crystal; space group; functional; remark; atomic volume [A^3/atom]
NbZr2Zn3; P4/mmm; PBEsol; -; 17.1
hexagonal Mn3Ge; P63/mmc; r2SCAN; -; 14.1
HfOTe; No. 129; SevenNet-0 (machine-learned potential); -; 19.4
ordered ZrTa0.5Nb0.5Ge; No. 115; optB86b-vdW; -; 18.7
LiK2AlCl6; Fm-3m; PBEsol; -; 22.7
Rh3P2; P-4m2; PBEsol; -; 13.6
CsCuS; No. 63; WC; -; 36.1
K4Ga3BC4; No. 44; SevenNet-l3i5 (machine-learned potential); doubtful: it relaxed to a cell whose proportions differ from the given one's by over 8%; 17.6